cubic ZnS (F-43m) with I on 3.12% of the S sites (8.0×10²⁰ cm⁻³) (periodic array of neutral dopants, at the undoped r2SCAN lattice, no spin-orbit coupling) was studied in r²SCAN (remark: not checked against measurements), where its doped-to-undoped band velocity ratio at the Fermi surface, corrected for supercell band folding equals 1, its Fermi-surface spectral weight of the unfolded band equals 84 %, its contribution of iodine orbitals to the band on the Fermi surface (FS) equals 0.5 % and its projected weight of the undoped band on the atom to be replaced, at the Fermi surface equals 1.7 %.

a single Mg atom adsorbed on 4H-SiC(0001) whose top-layer Si atoms each carry one H was studied in r2SCAN+rVV10 (remark: this method missed its lab check on barriers; a barrier under about 0.01 eV isn't resolved), where its hopping barrier along the easiest diffusion direction equals 0.007 eV.

Within r2SCAN ΔSCF, a Ga atom (with a share of the trapped electrons; neighbours O at 1.84, 1.97 and 2.02 Å; nearest metal Zn at 2.58 Å; 1.48 Å from the defect) at an O vacancy with one H 2.3 Å away (charge -1; as H on metal; the missing O was bonded to 1 In and 2 Ga; the metals nearest to the vacant site are Ga at 1.5 Å, Zn at 1.6 Å, Zn at 2.3 Å, Ga at 2.5 Å and Ga at 3.0 Å) in a-InGaZnO4 (remark: not checked against measurements; a learned potential made the glass; metals trap two of the electrons, and in HSE06 such forms are almost never as stable as charge +1; without the cell's charged background, about 0.2 eV higher per unit of positive charge) is found to have a Ga 2p core-level binding energy shift relative to the Ga average in the defect-free film of -0.51 eV.

Within r²SCAN, an O atom (bonded to 4 Zn at 1.88 to 1.99 Å) in amorphous phase of In-Ga-Zn-O with 2:1:3 cation stoichiometry (undefected host, quenched structure no. 6) (remark: such values missed their lab check; a learned potential made the glass) is found to have a ¹⁷O QCC (C_Q) of 1.55 MHz and a η_Q of 0.81.